Formula; System; Theory; Remark; Result
SiH3Cl on Me-amd-precovered Co/Si-terminated CoSi(100) (3.2 Me-amd/nm²); 1.56 nm² cell, Me-amd: N,N'-dimethylacetamidinate; rev-vdW-DF2; "the surface itself rearranges; the layer rearranges into a higher form than its reference, and a lower one may exist; it may split as it lands; the layer has a lower arrangement that the search missed"; "total net Bader charge summed over the adsorbate atoms -0.27 e; work function change upon adsorption, ΔΦ 0.40 eV; highest harmonic vibrational frequency of the adsorbate 2143 cm^-1"
InMe3 adsorbed on fluorinated MgO(111), with 13.1 bridging F per nm²; coverage 1.09 per nm², intact; r2SCAN+rVV10; -; "q_ads (Bader, net) 0.02 e; vacuum level shift ΔE_vac due to adsorption 0.18 eV"
SiH3 on Si-terminated NiSi2(111) with 13.0 Ni atoms per nm² preadsorbed; 1.15 nm² cell; rev-vdW-DF2; -; "total net Bader charge summed over the adsorbate atoms 0.13 e; work function change upon adsorption, ΔΦ -0.12 eV; highest harmonic vibrational frequency of the adsorbate 2157 cm^-1"
AlH(CH3)2 adsorbed on Al/Sc-terminated Al3Sc(111) precovered with 3.0 (Cp) per nm²; 2.03 nm² cell; rev-vdW-DF2; "the surface itself rearranges; may include a further rebuilding of the surface"; "total net Bader charge summed over the adsorbate atoms -0.35 e; work function change upon adsorption, ΔΦ 0.20 eV; highest harmonic vibrational frequency of the adsorbate 3053 cm^-1"
SiH3(NMe2) adsorbed on bare InAs(110); coverage 0.64 per nm², intact; r2SCAN+rVV10; -; "q_ads (Bader, net) 0.01 e; vacuum level shift ΔE_vac due to adsorption -0.56 eV"
OCFO on Ir(100); -; rev-vdW-DF2; -; "total net Bader charge summed over the adsorbate atoms -0.53 e; ΔWF on adsorption, 1.19 nm² per adsorbate 0.03 eV; highest harmonic vibrational frequency of the adsorbate 1549 cm^-1"
AlHMe2 adsorbed on bare monoclinic HfO2(-111); coverage 0.76 per nm², intact; r2SCAN+rVV10; -; "q_ads (Bader, net) 0.14 e; vacuum level shift ΔE_vac due to adsorption 0.14 eV"
OH adsorbed on bare Cu(110); coverage 0.93 per nm², intact; r2SCAN+rVV10; -; "q_ads (Bader, net) -0.59 e; adsorption-induced work function change 0.03 eV; unsigned net spin moment of the adsorbate by Hirshfeld population analysis 0.00 Bohr magnetons"
RuCl4 adsorbed on Ru/Si-terminated CsCl-type RuSi(110) precovered with 7.2 CH3 per nm²; 0.97 nm² cell; rev-vdW-DF2; "the surface itself rearranges; the layer rearranges into a higher form than its reference, and a lower one may exist"; "total net Bader charge summed over the adsorbate atoms -1.20 e; work function change upon adsorption, ΔΦ 0.57 eV; highest harmonic vibrational frequency of the adsorbate 334 cm^-1"
Co(CH2CHCH2)(CO)3 adsorbed on Si-terminated CoSi2(111) precovered with 16.1 Si per nm²; 1.49 nm² cell; rev-vdW-DF2; -; "total net Bader charge summed over the adsorbate atoms -1.17 e; work function change upon adsorption, ΔΦ 0.21 eV; highest harmonic vibrational frequency of the adsorbate 2988 cm^-1"
SiBr on the Si-terminated (110) surface of Mo5Si3; -; rev-vdW-DF2; -; "total net Bader charge summed over the adsorbate atoms -0.10 e; ΔWF on adsorption, 1.01 nm² per adsorbate -0.01 eV; highest harmonic vibrational frequency of the adsorbate 506 cm^-1"
MoO2Br adsorbed on O-precovered Mo(110) with 10.7 O atoms per nm²; 1.12 nm² cell; rev-vdW-DF2; "the layer rearranges into a higher form than its reference, and a lower one may exist; the layer has a lower arrangement that the search missed"; "total net Bader charge summed over the adsorbate atoms -1.35 e; work function change upon adsorption, ΔΦ -0.23 eV; highest harmonic vibrational frequency of the adsorbate 558 cm^-1"
Al(N(CH3)2)(dmap) adsorbed on Al/Cu-terminated η2-CuAl(001) (axes b < c < a); dmap: 1-dimethylamino-2-propoxide; rev-vdW-DF2; -; "total net Bader charge summed over the adsorbate atoms -0.75 e; ΔWF on adsorption, 1.48 nm² per adsorbate -1.62 eV; highest harmonic vibrational frequency of the adsorbate 3046 cm^-1"
H(ads) on Rh(211) with an existing CO coverage of 5.6 nm⁻²; 1.07 nm² cell; rev-vdW-DF2; -; "total net Bader charge summed over the adsorbate atoms -0.12 e; work function change upon adsorption, ΔΦ 0.00 eV; highest harmonic vibrational frequency of the adsorbate 1362 cm^-1"
SiH3CH3 adsorbed on Si-terminated NbSi2(10-12) precovered with 16.3 F per nm²; 1.53 nm² cell; rev-vdW-DF2; "the surface itself rearranges; it may split as it lands; the layer has a lower arrangement that the search missed; may include a further rebuilding of the surface"; "total net Bader charge summed over the adsorbate atoms 0.06 e; work function change upon adsorption, ΔΦ -0.19 eV; highest harmonic vibrational frequency of the adsorbate 3033 cm^-1"
Al(CH3)3Br on Al-terminated D0₂₃-ZrAl3(110); -; rev-vdW-DF2; -; "total net Bader charge summed over the adsorbate atoms -0.86 e; ΔWF on adsorption, 1.47 nm² per adsorbate 0.29 eV; highest harmonic vibrational frequency of the adsorbate 3005 cm^-1"